Q: What does r2SCAN meta-GGA give for Pd₂ZrGa in No. 225?
A: The volume is 16.5 Å³/atom.

Q: What does r2SCAN meta-GGA give for BaCd₂P₂ in No. 164?
A: The formation energy is -0.76 eV/atom.

Q: What does r2SCAN meta-GGA give for double perovskite NaLaMgTeO₆?
A: The volume is 12.1 Å³/atom.

Q: What does r2SCAN+rVV10 give for RbInTe₂ in No. 119?
A: The formation energy is -0.84 eV/atom.

Task: estimate the r2SCAN0 result for BeCO₃ in No. 146.
Answer: computed least direct gap 8.43 eV and density 2.03 g/cm³

Task: estimate the DFT (PBEsol) result for Pr2Fe3Co6Si9 in I4/mmm.
Answer: volume 12.7 Å³/atom

Task: estimate the r2SCAN meta-GGA result for LiSiBO₄ in No. 82.
Answer: density 2.77 g/cm³, energy above competing phases -8 meV/atom and cohesive energy 6.17 eV/atom

Task: estimate the r2SCAN meta-GGA result for Hf₂Ni in No. 62.
Answer: density 12.67 g/cm³, energy above competing phases 26 meV/atom, cohesive energy 6.10 eV/atom and states at Fermi level 0.50 per eV per atom

Q: What does r2SCAN+U give for LiMnF₄ in No. 14?
A: The formation energy is -2.94 eV/atom.

Q: What does r2SCAN meta-GGA give for SrCaRhH5 in P4/nmm?
A: The formation energy is -0.67 eV/atom.

Q: What does r2SCAN meta-GGA give for Li₂FeN in No. 191?
A: The volume is 11.0 Å³/atom.

Q: What does HSE06 hybrid DFT give for cubic antiperovskite Sr₃SbN?
A: The formation energy is -0.99 eV/atom.

Q: What does r2SCAN meta-GGA give for Na₂TiO₃ in No. 70?
A: The volume is 10.7 Å³/atom.

Q: What does r2SCAN with independent particles and HSE06's gap give for LiReO₄ in No. 152 (gap: HSE06, wavelength: 589, thickness: 500)?
A: The electronic permittivity by independent particles is 3.10.

Task: estimate the DFT (PBE) result for Na₂NiO₂ in No. 36.
Answer: computed least direct gap 1.18 eV

Task: estimate the r2SCAN meta-GGA result for Li₂AgCuO₂ in No. 69.
Answer: volume 12.2 Å³/atom

Task: estimate the r2SCAN meta-GGA result for CuHf₂N₂ in No. 139 (NSP calculation).
Answer: bulk modulus 226 GPa

Task: estimate the r2SCAN meta-GGA result for Ba4Fe3HfO12 in R3m (remark: the magnetic order is undecided).
Answer: magnetisation 0.04 T and lead of parallel spins over the best other order -49 meV per magnetic atom

Q: What does r2SCAN meta-GGA give for NiTeSe in No. 164?
A: The volume is 20.7 Å³/atom.

Q: What does r2SCAN meta-GGA give for ordered ZrHg₁.₅Cd₁.₅ in No. 166?
A: The volume is 21.2 Å³/atom.

Task: estimate the PBE+U result for FeCrWO6 in P-421m.
Answer: computed band gap 1.57 eV

Q: What does r2SCAN meta-GGA give for Ti₅SiSb₂ in No. 140?
A: The volume is 17.3 Å³/atom.

Q: What does HSE06 hybrid DFT give for Na₂CoO₃ in No. 12?
A: The volume is 10.0 Å³/atom.

Q: What does r2SCAN+rVV10 give for NaBaSb in P63/mmc?
A: The net magnetic moment is 0.00 μB/atom.

Q: What does r2SCAN+U give for CoMnF₆ in No. 14?
A: The formation energy is -2.49 eV/atom.

Q: What does r2SCAN meta-GGA give for Na2ZrWN4 in I-4?
A: The density is 4.93 g/cm³, the energy above competing phases is 11 meV/atom and the cohesive energy is 5.33 eV/atom.

Task: estimate the r2SCAN meta-GGA result for Sr₂MnInO₅ in No. 46.
Answer: computed band gap 1.24 eV

Task: estimate the r2SCAN+rVV10 result for Rb₂ReCl₆ in No. 225.
Answer: bulk modulus 19 GPa

Q: What does r2SCAN meta-GGA give for Sc3Be3Ge2Si in P-6m2?
A: The shear modulus is 85 GPa and the Young's modulus is 201 GPa.

Task: estimate the rev-vdW-DF2 result for N₂S₃O₅ in No. 8.
Answer: formation energy -0.51 eV/atom

Q: What does DFT (PBE) give for PaPtSi in No. 187?
A: The formation energy is -1.00 eV/atom.

Q: What does HSE06 hybrid DFT give for Ca2YTaO6 in R-3?
A: The formation energy is -3.27 eV/atom.